Calculations on the (112̄0) ordered Zr₀.₅Ti₀.₅N surface (space group R3̄m) (4.7 Å film) with r2SCAN yield a surface energy of 2.91 J/m2.
Calculations on the (100) FeB-type zirconium monosilicide surface (14.0 Å film) with PET-OMAD-S (machine-learned potential) yield a surface energy of 2.37 J/m2.
Calculations on the (110) V₂MnFe surface (space group P4/mmm) (8.0 Å film) with PET-OMat-S (machine-learned potential) yield a surface energy of 2.67 J/m2.
With PBEsol, we obtain for the (010) SrGa₂Al₂ surface (space group Imm2) (8.9 Å film) a surface energy of 0.84 J/m2.
With r2SCAN, we obtain for the (110) ordered Mg₀.₅Cd₀.₅Se surface (space group I4̄2d) (4.2 Å film) (remark: doubtful: it includes the strain energy of another functional's geometry) a surface energy of 0.39 J/m2.
Calculations on the (101̄0) ScRuGe surface (space group P6̄2m) (5.9 Å film) with LDA yield a surface energy of 2.35 J/m2.
With PET-OMat-S (machine-learned potential), we obtain for the (110) face of niobium monophosphide (NbP) (space group I4₁md) (3.5 Å film) a surface energy of 2.04 J/m2.
Calculations on the (010) face of stannic oxide (SnO₂) (space group Pbca) (14.5 Å film) with r2SCAN (remark: doubtful: it includes the strain energy of another functional's geometry) yield a surface energy of 1.56 J/m2.
With PBE, we obtain for the (101̄0) InGa₂Al₃Sb₆ surface (space group P31m) (20.0 Å film) a surface energy of 0.42 J/m2.
Calculations on the (101̄1) face of boron subphosphide (B₆P) (space group R3̄m) (9.5 Å film) with LDA (remark: doubtful: it includes the strain energy of another functional's geometry) yield a surface energy of 3.61 J/m2.
With SevenNet-l3i5 (machine-learned potential), we obtain for the (101) face of dizirconium silicide (Zr₂Si) (space group I4/mcm) (6.2 Å film) a surface energy of 1.73 J/m2.
Calculations on the (100) PdNiGeSi surface (space group Pmn2₁) (10.0 Å film) with PET-OMat-S (machine-learned potential) yield a surface energy of 1.19 J/m2.